Computed values

formula, symmetry, case, theory, remark, E_f [eV]
As5Te7I, P1, "neutral I_Te center (site 3 of 7), relative to the pure elements, supercell of 26 atoms", PBEsol+D3(BJ), doubtful: it includes the strain energy of another functional's geometry, -0.34
Al2SnWO8, Cm, "neutral Al_i center, relative to the pure elements, supercell of 36 atoms", DFT (PBEsol), -, -3.29